First-principles data

Task: estimate the r2SCAN with half a core hole result for an O atom (neighbours Zn at 1.84 Å (which has 3 O), Ga at 1.86 Å (4 O), Zn at 1.90 Å (4 O); 3.05 Å from the defect) at an O vacancy (charge +2; the missing O was bonded to 2 Ga and 1 Zn; nearest metals Zn at 2.8 Å, Ga at 3.0 Å, Ga at 3.1 Å, Ga at 3.1 Å and Zn at 3.1 Å) in InGaZnO4 (amorphous, low density, 5.24 g/cm³) (1 eV broadening, energy scale calibrated to ZnO's measured peak) (remark: such values missed their lab check; a learned potential made the glass; includes a lasting rearrangement of the glass).
Answer: onset of the O K-edge absorption (where the cross-section reaches 0.25 Mb) 532.23 eV, centroid of the O K-edge absorption (over 528 to 548 eV) 539.08 eV, peak energy of the O K-edge absorption (1st of 2 peaks) 535.2 eV and peak energy of the O K-edge absorption (2nd of 2 peaks) 543.8 eV